DFT results

ordered Ga0.125Al0.875N [Cm], Sb atom occupying a Ga lattice site, an ordered alloy, with the pure elements as reservoirs by rev-vdW-DF2 with HSE06 band edges (remark: an unsure finite-size correction; not checked against measurements) → E_form (E_F at midgap) 4.42 eV, stable charge state q at midgap E_F 2 e
CH2CHC* → CHCHC* + H* on the Al-terminated Al3Ta(110) surface by rev-vdW-DF2 → TS C···H distance (bond cleavage) 1.79 Å, magnitude of the imaginary vibrational wavenumber at the saddle point, slab kept rigid 663 1/cm, net adsorbate charge at the transition state from Bader analysis -2.87 e, change in forward activation energy on including zero-point energy -0.18 eV
fluorinated β-Ga2O3(010), with 11.6 F per nm², ligand transfer F* + GaCl3 → Cl* + GaFCl2, which hands Cl to a top Ga atom (originally bonded to 3 F and 2 O), 1.37 nm² cell by r2SCAN+rVV10 (remark: the surface is metastable, as it has a lower form) → Cl-Ga separation at the saddle point (bond formed in the reaction) 2.25 Å, Ga-F separation at the saddle point (bond formed in the reaction) 1.83 Å, interatomic Ga-Cl distance in the activated complex (bond cleaved by the reaction) 2.93 Å, interatomic F-Ga distance in the activated complex (bond cleaved by the reaction) 1.87 Å, lower bound on the imaginary frequency of the transition state 116 1/cm
intermediate in the aqueous cleavage of the Si-Si bond of Si(SiH3)2(OH)-SiH3 (a cluster model of silicon) by F⁻, 3 further explicit waters, etchant at 1 mol/L, associative path; at this point: adduct by B3LYP-D4/C-PCM → distance between the central Si and the leaving Si 2.349 Å, silicon–fluorine distance in the new bond 1.864 Å, entering group–reaction centre–leaving group bond angle 85 deg
Y + Re system (two neutral atoms in free space), lowest electronic state found, relative to the separate atoms by scalar-relativistic ωB97M-V (remark: not checked against measurements) → potential energy of interaction with the atoms 0.35 Å apart 9870.6 eV, potential energy of interaction with the atoms 0.4 Å apart 6782.9 eV, potential energy of interaction with the atoms 0.45 Å apart 4767.8 eV, potential energy of interaction with the atoms 0.5 Å apart 3372.2 eV, potential energy of interaction with the atoms 0.6 Å apart 1776.4 eV, potential energy of interaction with the atoms 0.7 Å apart 1014.7 eV
tetragonal (P42/nmc) Hf0.5Zr0.5O2 with Mo on 12.5% of the cation sites and compensating vacancies on 6.25% of the cation sites, stress-free, one quasi-random Zr14Hf12Mo4O64 cell by DFT-LDA (remark: the same calculation in r2SCAN+rVV10 missed its lab check; the tetragonal cell is distorted, and is tetragonal only on average) → energy difference from the polar Pca2_1 phase, E − E(Pca2_1) -29.6 meV per formula unit
layer of adsorbed CH on the Si-terminated IrSi(011) slab (axes labelled so that b < a < c), 1.57 nm² cell by rev-vdW-DF2 (remark: not checked against measurements; the surface itself rearranges) → integral formation energy per adsorbate at 7.6 nm⁻², CH4(g)/H2(g) references 1.69 eV, integral formation energy per adsorbate at 10.2 nm⁻², CH4(g)/H2(g) references 1.80 eV, integral formation energy per adsorbate at 10.8 nm⁻², CH4(g)/H2(g) references 1.88 eV, integral formation energy per adsorbate at 11.4 nm⁻², CH4(g)/H2(g) references 1.94 eV, integral formation energy per adsorbate at 12.1 nm⁻², CH4(g)/H2(g) references 1.99 eV, integral formation energy per adsorbate at 12.7 nm⁻², CH4(g)/H2(g) references 2.08 eV
β-Si3N4, Al atom occupying a Si lattice site, net spin 1 μB at charge 0 and 0 μB at charge -1 by DD-r2SCAN (remark: such values missed their lab check) → vertical luminescence energy for conduction-band electron capture, initial defect charge 0 4.80 eV, vertical photoionisation energy for hole release from charge state 0 2.16 eV